r²SCAN predicts that W(i) diffusion in monoclinic zirconium(IV) oxide (P2_1/c) (path: the lowest for long-range travel along one line, charge +2) (remark: not checked against measurements) has a migration energy of 2.91 eV.